amorphous oxide of In and Zn in the atomic ratio 2:1, Zn atom (bonded to 4 O; 3.59 Å from the defect) at an O vacancy (charge +2; the missing O was bonded to 1 In and 3 Zn; nearest metals Zn at 2.0 Å, Zn at 2.0 Å, Zn at 2.3 Å, In at 2.7 Å and In at 3.3 Å)
functional: r2SCAN meta-GGA
remark: such values missed their lab check; a learned potential made the glass
⁶⁷Zn quadrupolar coupling constant C_Q: 18.5 MHz
ηQ: 0.69

In-Ga-Zn oxide (amorphous, 5:1:3 metal atomic ratio), Zn atom (bonded to 5 O; 3.92 Å from the defect) at an O vacancy (charge 0; the missing O was bonded to 1 Ga and 2 Zn; nearest metals Ga at 1.6 Å, Zn at 1.7 Å, Zn at 1.8 Å, In at 3.0 Å and Ga at 3.4 Å)
functional: r2SCAN meta-GGA
remark: such values missed their lab check; a learned potential made the glass
⁶⁷Zn quadrupolar coupling constant C_Q: 18.5 MHz
ηQ: 0.50

low-density a-InGaZnO4 model with ρ = 5.53 g·cm⁻³, Zn atom (bonded to 3 O; to 4 O without the defect; 1.69 Å from the defect) at an O vacancy holding one H (charge -1; as H on metal; the missing O was bonded to 2 In and 1 Zn; nearest metals Zn at 1.7 Å, In at 1.7 Å, In at 2.3 Å, Zn at 3.2 Å and In at 3.3 Å)
functional: LAK on r2SCAN geometries
remark: such values missed their lab check; a learned potential made the glass; metals trap two of the electrons, and in HSE06 such forms are almost never as stable as charge +1; the sign means little, as η is near 1
⁶⁷Zn quadrupolar coupling constant C_Q: 10.8 MHz

amorphous oxide of In and Zn in the atomic ratio 1:2, Zn atom (bonded to 4 O; 2.71 Å from the defect) at interstitial H (charge -1; as a hydroxyl; nearest metals Zn at 2.5 Å, Zn at 2.5 Å, Zn at 2.7 Å, In at 2.9 Å and Zn at 3.1 Å)
functional: HSE06 on r2SCAN geometries
remark: such values missed their lab check; a learned potential made the glass; it may ionize in a larger cell; metals trap two of the electrons, and in HSE06 such forms are almost never as stable as charge +1; includes a lasting rearrangement of the glass
⁶⁷Zn quadrupolar coupling constant C_Q: -23.1 MHz

amorphous In-Ga-Zn oxide (In:Ga:Zn = 4:2:3), Zn atom (bonded to 4 O at 1.92 to 2.18 Å), defect-free, quenched sample 1
functional: r2SCAN with semicore states
remark: such values missed their lab check; a learned potential made the glass
⁶⁷Zn quadrupolar coupling constant C_Q: -26.3 MHz

amorphous Ga-Zn oxide (Ga:Zn = 1:2), Zn atom (bonded to 4 O; 2.69 Å from the defect) at interstitial H (charge +1; as a hydroxyl; nearest metals Zn at 2.5 Å, Zn at 2.7 Å, Zn at 2.8 Å, Ga at 2.8 Å and Ga at 3.1 Å)
functional: HSE06 on r2SCAN geometries
remark: such values missed their lab check; a learned potential made the glass; includes a lasting rearrangement of the glass
⁶⁷Zn quadrupolar coupling constant C_Q: 15.0 MHz

amorphous In-Ga-Zn oxide (In:Ga:Zn = 5:1:6), Zn atom (bonded to 5 O; 2.79 Å from the defect) at interstitial H (charge +1; as a hydroxyl; nearest metals Zn at 2.6 Å, Zn at 2.6 Å, In at 2.6 Å, Zn at 2.8 Å and Zn at 2.8 Å)
functional: HSE06 on r2SCAN geometries
remark: such values missed their lab check; a learned potential made the glass; includes a lasting rearrangement of the glass
⁶⁷Zn quadrupolar coupling constant C_Q: -17.9 MHz

In-Ga-Zn oxide (amorphous, 2:1:2 metal atomic ratio), Zn atom (bonded to 4 O; 3.73 Å from the defect) at interstitial H (charge +1; as a hydroxyl; nearest metals Zn at 2.4 Å, Zn at 2.5 Å, In at 2.8 Å, Ga at 3.0 Å and In at 3.1 Å)
functional: HSE06 on r2SCAN geometries
remark: such values missed their lab check; a learned potential made the glass
⁶⁷Zn quadrupolar coupling constant C_Q: -23.2 MHz

amorphous Ga-Zn oxide (Ga:Zn = 1:5), Zn atom (bonded to 4 O and 1 H; to 4 O without the defect; 2.01 Å from the defect) at interstitial H (charge -1; as H on metal; nearest metals Zn at 1.7 Å, Zn at 2.0 Å, Zn at 2.2 Å, Zn at 3.0 Å and Ga at 3.2 Å)
functional: LAK on r2SCAN geometries
remark: such values missed their lab check; a learned potential made the glass; usually not the lowest form at this charge
⁶⁷Zn quadrupolar coupling constant C_Q: -25.7 MHz

In-Ga-Zn oxide (amorphous, 1:3:6 metal atomic ratio), Zn atom (neighbours O at 1.94, 1.96, 1.97 and 2.13 Å; nearest metal Ga at 2.79 Å; 2.54 Å from the defect) at interstitial H (charge +1; as a hydroxyl; nearest metals Zn at 2.5 Å, Zn at 2.5 Å, Zn at 2.5 Å, In at 2.6 Å and Zn at 3.1 Å)
functional: LAK on r2SCAN geometries
remark: such values missed their lab check; a learned potential made the glass
⁶⁷Zn quadrupolar coupling constant C_Q: 23.8 MHz
ηQ: 0.28

In-Ga-Zn oxide (amorphous, 1:1:2 metal atomic ratio), Zn atom (bonded to 4 O; 3.79 Å from the defect) at an O vacancy (charge 0; the missing O was bonded to 2 Ga and 1 Zn; nearest metals Ga at 1.6 Å, Ga at 1.6 Å, Zn at 2.4 Å, Zn at 3.2 Å and Zn at 3.6 Å)
functional: LAK on r2SCAN geometries
remark: such values missed their lab check; a learned potential made the glass
⁶⁷Zn quadrupolar coupling constant C_Q: 14.1 MHz

In-Ga-Zn oxide (amorphous, 3:2:1 metal atomic ratio), Zn atom (bonded to 4 O; 3.99 Å from the defect) at an O vacancy holding two H (charge 0; as two H on metals; the missing O was bonded to 2 In and 1 Zn; nearest metals In at 2.0 Å, Zn at 2.3 Å, In at 2.4 Å, Ga at 2.8 Å and Ga at 3.4 Å)
functional: r2SCAN meta-GGA
remark: such values missed their lab check; a learned potential made the glass
⁶⁷Zn quadrupolar coupling constant C_Q: 25.3 MHz
ηQ: 0.34